Simulation summary

Q: What does r2SCAN give for Ge3Si2C3 (Pm) (remark: doubtful: it includes the strain energy of another functional's geometry)?
A: The enthalpy of formation is 0.41 eV atom⁻¹.

Task: estimate the MACE-MPA-0 (machine-learned potential) result for DyTlSeTe (R3m).
Answer: enthalpy of formation -1.24 eV atom⁻¹

Task: estimate the rev-vdW-DF2 result for Zn4SSe3 (Pmm2).
Answer: enthalpy of formation -0.40 eV atom⁻¹

Q: What does LDA give for LiAgS2 (Pnnm) (remark: doubtful: it includes the strain energy of another functional's geometry)?
A: The enthalpy of formation is -0.61 eV atom⁻¹.

Q: What does PBE give for Ge4TeS3Se4 (P3m1) (remark: doubtful: it includes the strain energy of another functional's geometry)?
A: The enthalpy of formation is -0.08 eV atom⁻¹.

Task: estimate the r2SCAN result for L10 CoNi (remark: doubtful: it includes the strain energy of another functional's geometry).
Answer: enthalpy of formation -0.02 eV atom⁻¹

Q: What does PBE give for tetragonal Ru2Si3 (P-4c2) (remark: doubtful: it includes the strain energy of another functional's geometry)?
A: The enthalpy of formation is -0.57 eV atom⁻¹.

Q: What does WC give for Sn3GeSi2N8 (C2) (remark: doubtful: it includes the strain energy of another functional's geometry)?
A: The enthalpy of formation is -0.33 eV atom⁻¹.

Task: estimate the revTPSS result for Mn3Fe3Sn2 (P-6m2) (remark: doubtful: it includes the strain energy of another functional's geometry).
Answer: enthalpy of formation 0.00 eV atom⁻¹

Task: estimate the MACE-MPA-0 (machine-learned potential) result for MgHgZn2O4 (P3m1).
Answer: enthalpy of formation -1.52 eV atom⁻¹

Q: What does rev-vdW-DF2 give for SbCrO3 (P4mm)?
A: The enthalpy of formation is -1.61 eV atom⁻¹.

Task: estimate the MACE-MPA-0 (machine-learned potential) result for ScZnTlC2 (P-4m2).
Answer: enthalpy of formation 0.66 eV atom⁻¹

Q: What does PBE give for TaMoSe3Te (P3m1) (remark: doubtful: it includes the strain energy of another functional's geometry)?
A: The enthalpy of formation is -0.57 eV atom⁻¹.

Task: estimate the PBE result for Li2RhNi2C2 (Pbam).
Answer: enthalpy of formation 0.18 eV atom⁻¹

Q: What does PBE give for Ca2HfRuO6 (C2/m)?
A: The enthalpy of formation is -2.59 eV atom⁻¹.

Task: estimate the PBEsol result for cubic spinel NiRh2O4 (remark: not the ground state).
Answer: enthalpy of formation -0.68 eV atom⁻¹

Q: What does MACE-MPA-0 (machine-learned potential) give for Co4TiGe (P-6m2)?
A: The enthalpy of formation is -0.17 eV atom⁻¹.

Q: What does PBE give for BaSc2ZrO6 (P21/c) (remark: doubtful: it includes the strain energy of another functional's geometry)?
A: The enthalpy of formation is -3.20 eV atom⁻¹.

Q: What does PBEsol give for PtNi2 (Immm)?
A: The enthalpy of formation is -0.06 eV atom⁻¹.

Q: What does r2SCAN+D3(BJ) give for GaSb (Cmcm) (remark: doubtful: it includes the strain energy of another functional's geometry)?
A: The enthalpy of formation is 0.05 eV atom⁻¹.
In the lab, GaSb (F-43m) shows a formation enthalpy of -41.8 kJ/mol (298 K).

Q: What does MACE-MPA-0 (machine-learned potential) give for HfTa2NbN4 (P-6m2) (P-6m2 configuration, 20% heteroatomic pairs)?
A: The enthalpy of formation is -1.27 eV atom⁻¹.

Task: estimate the optB88-vdW result for Co3Cu3Sn2 (R-3m) (remark: doubtful: it includes the strain energy of another functional's geometry).
Answer: enthalpy of formation 0.20 eV atom⁻¹

Q: What does PBEsol give for LaBi3O8 (Cm)?
A: The enthalpy of formation is -1.54 eV atom⁻¹.

Task: estimate the revTPSS result for CrNbCN (R3m) (remark: doubtful: it includes the strain energy of another functional's geometry).
Answer: enthalpy of formation -0.56 eV atom⁻¹

Task: estimate the PET-OMat-S (machine-learned potential) result for PrBC (I4mm).
Answer: enthalpy of formation 0.13 eV atom⁻¹

Task: estimate the PET-OMat-S (machine-learned potential) result for SnSiP2 (P3m1).
Answer: enthalpy of formation -0.03 eV atom⁻¹

Q: What does PBEsol give for Lu2TaNbO8 (P2)?
A: The enthalpy of formation is -3.28 eV atom⁻¹.

Task: estimate the PBE result for In3Al2Sb5 (C2).
Answer: enthalpy of formation -0.14 eV atom⁻¹

Q: What does r2SCAN give for RbAu4Cd6 (P-6m2)?
A: The enthalpy of formation is -0.23 eV atom⁻¹.

Q: What does PBE give for La2ScLuO6 (P4/mmm)?
A: The enthalpy of formation is -3.28 eV atom⁻¹.

Q: What does MACE-MPA-0 (machine-learned potential) give for CsGaOTe (Pmm2)?
A: The enthalpy of formation is -1.06 eV atom⁻¹.

Q: What does LDA give for TaVS5 (I4mm) (remark: doubtful: it includes the strain energy of another functional's geometry)?
A: The enthalpy of formation is -0.46 eV atom⁻¹.